[r2SCAN+rVV10//rev-vdW-DF2] HF adsorbed on Ir(100) (remark: the same calculation in rev-vdW-DF2 missed its lab check on binding energies): ΔG of adsorption at 200 °C and a pressure of 10 Pa, harmonic adsorbate model = 0.57 eV, ΔG of adsorption at 300 °C and a pressure of 10 Pa, harmonic adsorbate model = 0.74 eV, ΔG of adsorption at 400 °C and a pressure of 10 Pa, harmonic adsorbate model = 0.90 eV
[RPBE//rev-vdW-DF2] CH3NH2 on the Al-terminated (10-11) surface of Ni2Al3 (remark: the same calculation in rev-vdW-DF2 missed its lab check on binding energies): ΔG of adsorption at 200 °C and a pressure of 10 Pa, harmonic adsorbate model = 0.44 eV, ΔG of adsorption at 300 °C and a pressure of 10 Pa, harmonic adsorbate model = 0.68 eV, ΔG of adsorption at 400 °C and a pressure of 10 Pa, harmonic adsorbate model = 0.92 eV
[RPBE//rev-vdW-DF2] atomic Cl adsorbed on Al/Cu-terminated η2-CuAl(001) (axes b < c < a) (remark: the same calculation in rev-vdW-DF2 missed its lab check on binding energies): ΔG of adsorption at 200 °C and a pressure of 10 Pa, harmonic adsorbate model = -2.76 eV, ΔG of adsorption at 300 °C and a pressure of 10 Pa, harmonic adsorbate model = -2.56 eV, ΔG of adsorption at 400 °C and a pressure of 10 Pa, harmonic adsorbate model = -2.37 eV
[RPBE//rev-vdW-DF2] c-[CH2CH2CH2CHCH] adsorbed on NiAl(100) with Al termination (remark: the same calculation in rev-vdW-DF2 missed its lab check on binding energies): ΔG of adsorption at 200 °C and a pressure of 10 Pa, harmonic adsorbate model = 0.46 eV, ΔG of adsorption at 300 °C and a pressure of 10 Pa, harmonic adsorbate model = 0.74 eV, ΔG of adsorption at 400 °C and a pressure of 10 Pa, harmonic adsorbate model = 1.01 eV
[RPBE//rev-vdW-DF2] adsorbed RuF5 on Al/Ru-terminated RuAl(110) (remark: the same calculation in rev-vdW-DF2 missed its lab check on binding energies): ΔG of adsorption at 200 °C and a pressure of 10 Pa, harmonic adsorbate model = -2.41 eV, ΔG of adsorption at 300 °C and a pressure of 10 Pa, harmonic adsorbate model = -2.13 eV, ΔG of adsorption at 400 °C and a pressure of 10 Pa, harmonic adsorbate model = -1.85 eV
[RPBE//rev-vdW-DF2] AlCl2I/D0_23-ZrAl3(110) (Al-terminated) (remark: the same calculation in rev-vdW-DF2 missed its lab check on binding energies): ΔG of adsorption at 200 °C and a pressure of 10 Pa, harmonic adsorbate model = -0.10 eV, ΔG of adsorption at 300 °C and a pressure of 10 Pa, harmonic adsorbate model = 0.17 eV, ΔG of adsorption at 400 °C and a pressure of 10 Pa, harmonic adsorbate model = 0.43 eV